crystal; symmetry; system; theory; remark; result
In-Ga-Zn oxide (amorphous, 2:1:1 metal atomic ratio); -; "Ga atom (bonded to 4 O; 3.05 Å from the defect) at interstitial H (charge +1; as a hydroxyl; nearest metals In at 2.6 Å, In at 2.8 Å, In at 2.8 Å, In at 3.0 Å and Ga at 3.1 Å)"; r²SCAN; "such values missed their lab check; a learned potential made the glass; the sign means little, as η is near 1"; "⁷¹Ga QCC (C_Q) 22.6 MHz; asymmetry ηQ of the quadrupole coupling tensor 0.93"
β-Si₃N₄(0001) surface bearing 6.0 NH₂ and 6.0 NH per nm², with adsorbed SF₆; -; molecularly adsorbed at 0.67 per nm²; HSE06-D3//r2SCAN+rVV10; not checked against measurements; ΔE_ads (negative means binding) -0.23 eV
heavily doped InGaZnO₄ (R3m) in which 1.4×10²¹ silicon atoms per cm³ replace 11.1% of the zinc atoms; -; periodically doped crystal, Ga and Zn segregated by layer, neutral dopants, cell held at the pristine r2SCAN size and shape, no spin-orbit interaction; LAK on r2SCAN geometries; the same calculation in HSE06 missed its lab check; "Fermi level relative to the valence band maximum 3.857 eV; increase in the optical absorption threshold energy 1.882 eV; electron conductivity effective mass 0.637 m_0; plasma energy Ep without background dielectric screening 2.43 eV"
a-In-Ga-O (cation ratio In:Ga = 1:5); -; "O atom (neighbours Ga at 2.00 Å (which has 3 O), Ga at 2.04 Å (5 O), Ga at 2.05 Å (4 O), In at 2.21 Å (5 O); 2.58 Å from the defect) at an O vacancy holding one H (charge +1; as H on metal; the missing O was bonded to 3 Ga; nearest metals Ga at 2.0 Å, Ga at 2.2 Å, Ga at 2.7 Å, Ga at 3.0 Å and Ga at 3.3 Å)"; LAK on r2SCAN geometries; "such values missed their lab check; a learned potential made the glass; includes a lasting rearrangement of the glass"; "¹⁷O QCC (C_Q) -1.72 MHz; asymmetry ηQ of the quadrupole coupling tensor 0.52"
an interstitial N2 molecule in amorphous InGaZnO4 of low density (5.24 g/cm³); -; Fermi level at the conduction band minimum, against N2 gas; DD-PBE0; "a learned potential made the glass; not checked against measurements; without dispersion"; standard deviation of the formation energy across sites adjacent to voids in charge state 0 0.14 eV
gas-phase dissociative ionization e⁻ + SiH2(NMe3) → SiH2⁺ + NMe3 + 2 e⁻; -; -; PBE0-D3(BJ)//ωB97X-D3(BJ); not checked against measurements; thermodynamic threshold energy at 0 K 10.39 eV
TiCl₄ on O-precovered Pt(111) (quarter monolayer, fcc hollows, 2×2 periodicity); -; molecularly adsorbed at 0.94 per nm²; rev-vdW-DF2; a bond of the surface opens; shortest bond from adsorbate Ti to surface O 1.72 angstrom
bare Ru(0001); -; "C atom (in C2H3O; bonded to O and C, and to Ru of the surface) of reacted MeCHO (split into C2H3O (on Ru) and H (on Ru)), coverage 0.99 per nm²"; r2SCAN ΔSCF on r2SCAN+rVV10 geometries; other products may be lower; EB(C 1s) (EF = 0, calibrated to one experimental line) 285.20 eV
single gas-phase pair of neutral Ba and Os atoms; -; state: lowest found, energy reference: free atoms; scalar-relativistic r2SCAN; not checked against measurements; "interatomic potential energy U(r) at r = 0.9 Å 518.8 eV; interatomic potential energy U(r) at r = 1 Å 323.9 eV; interatomic potential energy U(r) at r = 1.1 Å 202.4 eV"
an O vacancy near the interface of orthorhombic Hf0.5Zr0.5O2(100) on amorphous Al2O3; -; 0.0 Å into the amorphous Al2O3 from interface 1, at a site bonded to 2 Al + 1 Hf + 1 Zr; HSE; "one site in one model; one charge is only metastable; the glass itself may hold the carrier; this method missed its lab check; includes rebonding"; "vertical level above valence band of orthorhombic Hf0.5Zr0.5O2 (charge -2 to -1) 4.74 eV; Franck-Condon relaxation energy in charge state -1 after the vertical transition from -2 1.00 eV; configuration coordinate displacement ΔQ for the -1/-2 transition 4.2 amu^½ Å"
indium and tantalum co-doped tetragonal-phase HfO₂ (P42/nmc), at 3.12% and 3.12% of cation sites, respectively; -; cell and ions relaxed to zero stress, single Hf₃₀InTaO₆₄ SQS cell; GGA-PBEsol; "not checked against measurements; the tetragonal cell is distorted, and is tetragonal only on average; the cell is held, and may deform if free; the atoms moved further after the cell was relaxed, which leaves some stress"; average ion-clamped dielectric constant ε∞ 5.16
MnP-type nickel monosilicide; Pnma; interstitial B diffusion, path: the lowest for long-range travel along one line; GGA-PBEsol; "a rival form or path lies close; not checked against measurements"; "lowest eigenvalue of the saddle-point elastic dipole tensor relative to the orientation-averaged ground state (positive for lattice expansion) -4.9 eV; intermediate principal component of the activation elastic dipole, saddle point minus orientation-averaged ground state (positive if it expands the crystal) 4.9 eV; largest principal value of the saddle-point elastic dipole tensor relative to the orientationally averaged ground-state dipole tensor (positive for lattice expansion) 13.6 eV"
O interstitial near the amorphous HfO₂/amorphous InGaZnO₄ interface; -; at a depth of 3.9 Å in amorphous HfO₂ from interface 1, bonded to 3 Hf + 1 O for q = +2 and to 3 Hf for q = -2; HISS; "one site in one model; a metastable level in HSE06; includes a wider rearrangement of the stack; the defect moves or rebonds away from this site; not converged with the cell's size; its depth differs with its charge; the same calculation in HSE06 missed its lab check"; "0/-2 CTL referenced to the VBM of amorphous InGaZnO₄ 2.15 eV; -1/-2 CTL referenced to the VBM of amorphous InGaZnO₄ 1.12 eV"
amorphous In-Ga-Zn oxide (In:Ga:Zn = 3:1:2); -; "O atom (bonded to 1 In, 1 Ga and 1 Zn; 3.53 Å from the defect) at interstitial H (charge +1; as a hydroxyl; nearest metals Zn at 2.4 Å, In at 2.5 Å, In at 2.7 Å, Ga at 3.0 Å and In at 3.0 Å)"; LAK on r2SCAN geometries; "such values missed their lab check; a learned potential made the glass"; ¹⁷O QCC (C_Q) 4.38 MHz
the reaction Rh(acac)(cod)* → Rh(cyclo[CH2CH2CHCHCH2CHCHCH])(acac)* + H* on Rh(111) precovered with 5.7 NH per nm²; -; 1.57 nm² cell, acac: acetylacetonate, cod: 1,5-cyclooctadiene; rev-vdW-DF2; "this method missed its lab check on clean surfaces' barriers; it binds differently on the clean surface"; transition-state destabilisation relative to the clean surface, both energies referenced to the gas (positive = less stable) 2.25 eV
bulk MgCl2; R-3m; etch reaction MgCl2(s) + HBr(g) → MgClBr(g) + HCl(g); HSE06-D3(BJ)//r2SCAN+rVV10; only r2SCAN+rVV10 has a lab check's verdict; overall reaction energy per atom removed 2.68 eV
AlCp adsorbed on Al-terminated θ-CuAl2(001); -; -; optB88-vdW//rev-vdW-DF2; the same calculation in rev-vdW-DF2 missed its lab check; "formation energy (against AlCp(g)) -1.28 eV; ΔEf (vs. Al(s), CH₄(g), H₂(g)) 5.30 eV"
bixbyite In2O3; Ia-3; Ta on In's site, charge +2, on the In site with 6 O at 2.13 to 2.23 Å; r²SCAN; -; "O Bader charge averaged over 4 atoms located 2.0 Å from the center of the defect -1.27 e; O Bader charge averaged over 2 atoms located 2.1 Å from the center of the defect -1.30 e; In Bader charge averaged over 6 atoms located 3.4 Å from the center of the defect 1.93 e; O Bader charge averaged over 2 atoms located 3.8 Å from the center of the defect -1.28 e; q_Bader(In) for one atom 3.9 Å from the defect center 1.95 e"
single gas-phase pair of neutral P and Ta atoms; -; state: lowest found, energy reference: free atoms; scalar-relativistic LDA; "not checked against measurements; lacks spin-orbit coupling, which matters here"; "interatomic potential energy U(r) at r = 0.9 Å 187.3 eV; interatomic potential energy U(r) at r = 1 Å 117.1 eV; interatomic potential energy U(r) at r = 1.1 Å 72.96 eV; interatomic potential energy U(r) at r = 1.2 Å 45.49 eV; interatomic potential energy U(r) at r = 1.3 Å 28.29 eV; interatomic potential energy U(r) at r = 1.4 Å 16.64 eV"
CO⁺ + OH⁻ channel in the electron-impact ion-pair dissociation of gas-phase HOCO; -; parent molecule: hydroxyformyl radical; CCSD(T)//ωB97X-D3(BJ); not checked against measurements; thermodynamic threshold energy at 0 K 13.17 eV
In-Ga-Zn oxide (amorphous, 2:1:2 metal atomic ratio); -; "In atom (with a share of the trapped electrons; neighbours O at 2.10, 2.14 and 2.14 Å; nearest metal Zn at 2.54 Å; 4.03 Å from the defect) at interstitial H (charge -1; as a hydroxyl; nearest metals Zn at 2.4 Å, In at 2.5 Å, Zn at 2.7 Å, Zn at 2.7 Å and In at 2.9 Å)"; HSE06 ΔSCF on r2SCAN geometries; "not checked against measurements; a learned potential made the glass; metals trap two of the electrons, and in HSE06 such forms are almost never as stable as charge +1; includes a lasting rearrangement of the glass; without the cell's charged background, about 0.2 eV higher per unit of positive charge"; In 3d core-level shift (CLS) from the mean In binding energy in the pristine film -0.58 eV
an isolated pair of neutral N and Mo atoms; -; lowest electronic state found, relative to the separate atoms; scalar-relativistic ωB97M-V; not checked against measurements; "interatomic potential energy U(r) at r = 0.45 Å 823.6 eV; interatomic potential energy U(r) at r = 0.5 Å 611.7 eV; interatomic potential energy U(r) at r = 0.6 Å 349.0 eV; interatomic potential energy U(r) at r = 0.7 Å 199.1 eV; interatomic potential energy U(r) at r = 0.8 Å 110.3 eV; interatomic potential energy U(r) at r = 0.9 Å 59.82 eV"
polar orthorhombic (Pca21) ZrO2 with Gd on 6.25% of the cation sites, Ce on 3.12% of the cation sites and compensating vacancies on 1.56% of the O sites; -; stress-free, one quasi-random Zr29Gd2CeO63 cell; GGA-PBEsol; -; "average clamped static dielectric constant 27.8; εaa(0) at fixed strain, a being the long axis 23.3; low-frequency dielectric constant along [010], clamped cell 29.3; εc at fixed strain (static, polar axis) 30.7"
niobium diboride; P6/mmm; interstitial Co diffusion; HSE06 on r2SCAN geometries; "not checked against measurements; a hybrid on so coarse a k-mesh is unreliable in a metal"; migration energy in the (001) plane 2.28 eV